{"compound": "ZrTaAg8", "space_group": "C2/m", "method": "PET-MAD-S 1.6 (machine-learned potential)", "bulk modulus [GPa]": 126}
{"compound": "ScCuPb", "space_group": "P-62m", "system": "-0.8% biaxial strain in the (10-10) plane", "method": "GGA-PBEsol", "mean atomic volume [Å^3/atom]": 19.3}
{"compound": "CO2", "space_group": "Pnma, no. 62", "system": "pressurized to 2 GPa", "method": "rVV10", "lowest Γ-point phonon frequency excluding acoustic modes (imaginary reported as negative) [1/cm]": 57.34}
{"compound": "Fe2CoPd intermetallic", "space_group": "P-6m2, no. 187", "method": "EAM (force field)", "bulk modulus [GPa]": 157}
{"compound": "CdHg3Se4 (cadmium mercury selenide)", "space_group": "R3m, no. 160", "method": "vdW-DF2", "mean atomic volume [Å^3/atom]": 33.7}
{"compound": "Ba4ZrTaRu2O12", "space_group": "R-3m", "method": "r2SCAN+D3(BJ)", "DOS within ~0.4 eV of EF [states/eV per atom]": 0.225, "spin polarisation of the electronic states near the Fermi level [%]": -99.10, "highest spin magnetic moment among all atomic sites [μB]": 0.949}
{"compound": "Cr3W6Mo2 intermetallic", "space_group": "C2/m, no. 12", "method": "HSE", "DOS within ~0.4 eV of EF [states/eV per atom]": 0.435}
{"compound": "CaRhSe3 (calcium rhodium selenide)", "space_group": "Cmcm, no. 63", "system": "(001) in-plane biaxial strain of +2%, no out-of-plane cell relaxation", "method": "MACE-MPA-0 (machine-learned potential)", "strain energy [meV/atom]": 7.071, "average in-plane stress (σxx + σyy)/2 (tensile > 0) [GPa]": 2.533}
{"compound": "Au5Ag4Bi intermetallic", "space_group": "P3m1, no. 156", "method": "LDA+SOC", "DOS within ~0.2 eV of EF [states/eV per atom]": 0.345}
{"compound": "CuHf2Sb3 (copper hafnium antimonide)", "space_group": "P-4m2, no. 115", "method": "AM05", "remark": "doubtful: it includes the strain energy of another functional's geometry", "formation enthalpy [eV per atom]": -0.39}
{"compound": "A15 V3Ir", "space_group": "Pm-3n, no. 223", "system": "[110], [001] shear strain component = +4.5%", "method": "GGA-PBEsol", "strain energy [meV/atom]": 9.245, "shear stress τ [GPa]": 4.945}
{"compound": "TaMo3Se6Te2", "space_group": "P-6m2", "method": "rev-vdW-DF2", "DOS within ~0.4 eV of EF [states/eV per atom]": 0.268}
{"compound": "VGe2 (vanadium germanide)", "space_group": "P6222, no. 180", "system": "+2% (0001) biaxial strain", "method": "GGA-PBEsol", "strain energy [meV/atom]": 10.74, "average in-plane stress (σxx + σyy)/2 (tensile > 0) [GPa]": 5.838}
{"compound": "C26H18Se2", "space_group": "P-1, no. 2", "system": "pressurized to 2 GPa", "method": "rVV10", "remark": "doubtful: the cell isn't fully relaxed", "hole effective mass mh* harmonically averaged over directions [m_e]": 3.094}
{"compound": "Ba2CaSb2 (barium calcium antimonide)", "space_group": "P-3m1, no. 164", "method": "DFT-LDA", "formation enthalpy [eV per atom]": -0.98}
{"compound": "Ti4GaSn intermetallic", "space_group": "P-6m2, no. 187", "method": "LAK", "mean atomic volume [Å^3/atom]": 17.8}
{"compound": "NiPd7Al8 intermetallic", "space_group": "Cm, no. 8", "method": "PET-OMat-S (machine-learned potential)", "bulk modulus [GPa]": 119}
{"compound": "YCo2B2 (yttrium cobalt boride)", "space_group": "I4/mmm, no. 139", "method": "HSE", "DOS within ~0.2 eV of EF [states/eV per atom]": 0.239}
{"compound": "C2HCl5", "space_group": "Pnma, no. 62", "method": "r2SCAN+D4", "mean atomic volume [Å^3/atom]": 21.4}
{"compound": "Sc3Au2Zn4", "space_group": "C2/m", "method": "PBEsol+D3(BJ)-ATM", "formation enthalpy [eV per atom]": -0.57}
{"compound": "HfRhSn", "space_group": "Pnma", "method": "GGA-PBEsol", "bulk modulus [GPa]": 139}
{"compound": "PdNi2In intermetallic", "space_group": "I-4m2, no. 119", "method": "SevenNet-l3i5 (machine-learned potential)", "formation enthalpy [eV per atom]": -0.16}
{"compound": "Sc6WO12 (scandium tungsten oxide)", "space_group": "R-3, no. 148", "method": "G0W0+BSE", "electron–hole binding energy of the lowest direct excitonic state [eV]": 1.245, "photon energy of the first optically allowed exciton resonance [eV]": 4.711, "BSE refractive index at 589 nm": 2.157}
{"compound": "NaLiTiTeO6", "space_group": "R3, no. 146", "method": "HSE", "formation enthalpy [eV per atom]": -2.08}
{"compound": "Ba2CuInO3S", "space_group": "P4/nmm, no. 129", "method": "HSE", "calculated electronic band gap [eV]": 1.71}
{"compound": "Mg3SnSe2Te2", "space_group": "R3m", "system": "-1.2% biaxial strain in the (11-20) plane", "method": "r2SCAN+rVV10", "calculated electronic band gap [eV]": 0.50}
{"compound": "Al2SSe2", "space_group": "Immm", "method": "WC", "mean atomic volume [Å^3/atom]": 19.8}
{"compound": "KRhSe2 (potassium rhodium selenide)", "space_group": "R-3m, no. 166", "system": "+1% uniaxial deformation along [0001]", "method": "HSE", "unit-cell edge length a [Å]": 3.821, "cell parameter along the c axis [Å]": 21.72, "mass density [g/cm^3]": 5.442, "average nearest-neighbour interatomic distance [Å]": 2.705, "shortest Se nearest-neighbour distance [Å]": 2.518, "longest Se–neighbour distance in the first coordination sphere [Å]": 2.518}
{"compound": "Mg2Ga2O5 (magnesium gallium oxide)", "space_group": "P63/mmc, no. 194", "system": "in the unit cell of Mg2In2O5", "method": "RS-DDH", "threshold energy for strong absorption (10 per micrometer) [eV]": 3.906, "R(589 nm) [%]": 9.305, "real part of the complex refractive index at 589 nm": 1.878, "k (589 nm)": 0.000, "real part of the complex refractive index at 193 nm": 1.929, "k (193 nm)": 0.434}
{"compound": "C7H8N4Te", "space_group": "P21, no. 4", "system": "-2% (010) biaxial strain", "method": "r2SCAN+D3(BJ)", "calculated min. direct gap [eV]": 1.683}
{"compound": "VMo3B4", "space_group": "Cmc21", "system": "Cmc21 order with 40% unlike pairs", "method": "HSE", "calculated electronic band gap [eV]": 0.00}
{"compound": "Ni3Co7 intermetallic", "space_group": "C2/m, no. 12", "method": "GGA-PBEsol", "mean atomic volume [Å^3/atom]": 10.4}